When neutral bismuth on the tellurium site (site 6 of 7) in GeBiSb$_3$Te$_7$ in P3m1 (36-atom host supercell) is calculated with rVV10, the mean outward shift of the defect site's first shell of neighbours is -0.028 Å and the largest shift of a host atom is 0.058 Å. When neutral tungsten on the germanium site (next to 2 Ge, 3 Si and 5 W) in WGeSi in Amm2 (vs. pure elements, 24 atoms/cell) is calculated with r2SCAN+SOC (remark: doubtful: it includes the strain energy of another functional's geometry), the defect formation energy is 2.53 eV. We ran LDA on the (11-20) surface of Ni2SbAs in P-6m2 (11.3 Å film) (remark: doubtful: it includes the strain energy of another functional's geometry) and found that its surface energy is 1.22 J/m². When the scandium copper indium oxide ScCu$_2$InO$_4$ in C2/m is calculated with MACE-MPA-0 (machine-learned potential), the volume is 13.8 Å³ per atom. When the (110) facet of cubic lithium sulfide (6.0-Å-thick slab) is calculated with BLYP, the electron affinity is 1.90 eV. We ran PBEsol on the (10-10) surface of wurtzite GaN in P63mc (5.5 Å film) and found that its ionization potential is 5.78 eV. Experiment gives GaN (P63mc) an ionisation energy of 7.5 eV (p-type; sum of electron affinity and band gap). We ran PBEsol on the magnesium scandium platinum silicide MgScPtSi in P6$_3$mc and found that its energy of formation is -0.77 eV per atom. We ran LDA on In2Si2O7 in Fd-3m (remark: doubtful: it includes the strain energy of another functional's geometry) and found that its energy of formation is -2.59 eV per atom. When an antimony-for-sulfur substitution in HfSSe in P$\bar{3}$m1 (1-in-8 replacement) is calculated with r2SCAN+D3(BJ) (remark: doubtful), the net spin moment of the cell is 0.446 μB and the largest spin moment on one atom is 0.116 μB. We ran PBE on an aluminum-for-silicon substitution in willemite-II silicon nitride (x_Al = 8.33%) and found that its net spin moment of the cell is 1 μB and its largest spin moment on one atom is 0.034 μB. When AlGaN2 in P3m1 is calculated with LAK, the calculated widest gap near the Fermi level is 3.812 eV and the calculated gap between filled and empty levels is 3.812 eV. We ran PET-OMat-S (machine-learned potential) on the (11$\bar{2}$0) facet of scandium indium nitride ScInN$_2$ in R$\bar{3}$m (8.2-Å-thick slab) and found that its surface energy is 1.92 J/m². When Mo$_2$N (dimolybdenum nitride) in R$\bar{3}$m is calculated with PBEsol, the lattice constant a is 2.875 Å, the lattice constant c is 14.79 Å, the density is 9.687 g/cm³, the mean distance to the nearest neighbour is 2.129 Å and the shortest distance between two atoms is 2.129 Å. In experiments on Mo2N (fcc, Fm-3m), the density is 9.46 g/cm³. When a film, in (101) orientation, of CuO (cupric oxide) (~10 Å thick, outermost O replaced by Se) is calculated with PBE, the mean distance to the nearest neighbour is 1.982 Å, the height between the outermost atoms is 10.65 Å and the distance from a replaced site to the nearest atom of the rest of the film is 2.276 Å. We ran PBE on the neutral zirconium vacancy in ZrTiO$_4$ (zirconium titanate) in I$\bar{4}$m2 (30-atom supercell at +1.6% (001) epitaxial strain) and found that its net spin moment of the cell is 4.001 μB. We ran LDA on the neutral selenium vacancy in a sheet of GeSb$_2$SeTe$_3$ (28-atom host supercell) and found that its height between the outermost atoms is 10.50 Å, its mean outward shift of the defect site's first shell of neighbours is -0.070 Å and its largest shift of a host atom is 0.199 Å.